| Crystal | Space group | System | Method | Remark | Lattice parameter a [angstrom] | c-axis length [angstrom] | ⟨dNN⟩ (dopant site, 12-fold coordination) [angstrom] | per-atom volume change ΔV/V0 [%] |
|---|---|---|---|---|---|---|---|---|
| Ag1 Al1 Mn2 | No. 123 | Cu-on-Mn substitution, 6.25% Cu | LDA | not the ground state | 2.692 | 7.289 | 2.667 | -0.082 |